PdPtTi$_2$ (Pm, No. 6) | GGA-PBEsol | N(E) within ~0.2 eV of E$_F$: 1.001 states/eV per atom | avg. Fermi velocity v$_F$: 3.137 10⁵ m/s